Simulation summary

With DFT (PBEsol), we obtain for PbSnGe2 (Pmc21, no. 26) (-0.8% biaxial strain in the (001) plane) a min. optical phonon freq. at Γ (imag. as negative) of 23.94 1/cm. Calculations on Ge2STeSe2 (Cm, no. 8) (on the lattice of Si2STeSe2) with rVV10 yield a min. optical phonon freq. at Γ (imag. as negative) of 57.79 1/cm.